Computed values

- Ti2Co3Sn2 (R3m): r²SCAN (remark: doubtful: the cells may be in different spin or electronic states, so their differences needn't come from the stated change) density of states within about 0.4 eV of the Fermi energy 0.411 states/eV per atom, spin polarisation near the Fermi level 51.42 %, largest on-site spin moment 1.217 μB
- L12 PtNi3 (Pm-3m), Mn at the Ni position, on 1 of 24 sublattice sites: r²SCAN substitution energy E_sub -0.91 eV
- Y5Ir4Ni (P4/mmm): HSE06 computed band gap E_g 0.00 eV
- PtTeCl2 (P-1), 2D sheet, 1L: TASK E_vac − E_VBM 7.23 eV
- NbW3Si8 (P4/mmm), neutral W vacancy defect (site 2 of 2), 48-site supercell: SCAN density of states within about 0.4 eV of the Fermi energy 0.217 states/eV per atom
- CsCl-type CaHg (Pm-3m), Ag substituting for Hg, 1 in 16: SevenNet-0 (machine-learned potential) substitution energy E_sub 0.40 eV
- Sc3Ag2Ga4 (C2/m), (001)-oriented surface, 7.3-Å-thick slab: PBEsol density of states within about 0.2 eV of the Fermi energy 0.687 states/eV per atom
- La5Ag4Al (P4/mmm): r²SCAN atomic volume 27.7 Å^3/atom
- Hf2Si (I4/mcm), Ni at the Hf position, 6.25% Ni doping: r²SCAN unit-cell edge length a 6.487 Å, lattice parameter c 5.181 Å, average nearest-neighbor distance at the 15-coordinate dopant site 3.127 Å, lattice volume change on a per-atom basis -1.963 %
- Cs2SnPbBr6 (P4/m): HSE06 density 4.390 g/cc, average nearest-neighbour interatomic distance 3.123 Å, avg. distance from Pb to its 6 NNs 3.000 Å, avg. distance from Sn to its 6 NNs 2.960 Å
- BeZnTe2 (Pmc2_1): HSE06 unit-cell edge length a 4.136 Å, unit cell dimension b 7.213 Å, lattice parameter c 6.840 Å, density 5.364 g/cc, average nearest-neighbour interatomic distance 2.496 Å, minimum distance between any two atoms 2.438 Å
- FeSi-type PdAl, Ga at the Al position, on 1 of 16 sublattice sites: r²SCAN density of states within about 0.4 eV of the Fermi energy 0.262 states/eV per atom
- La2OS2 (Ibam): r2SCAN50 computed maximum gap around the Fermi energy 4.303 eV, computed energy separation between the highest filled and lowest empty states 4.303 eV
- CoAsTe (P2_13), (001)-oriented surface, 5.9-Å-thick slab: HSE06 average nearest-neighbour interatomic distance 2.349 Å, geometric slab thickness excluding atomic radii 4.468 Å, minimum distance between any two atoms 2.262 Å
- Mg2HgZnS4 (P3m1), In at the Hg position, on 1 of 4 sublattice sites: r²SCAN unit-cell edge length a 4.005 Å, lattice parameter c 13.20 Å, average nearest-neighbor distance at the 4-coordinate dopant site 2.516 Å, lattice volume change on a per-atom basis 1.106 %
- Ca2Zn4InGa3 (P-4m2): vdW-DF2 density of states within about 0.4 eV of the Fermi energy 0.362 states/eV per atom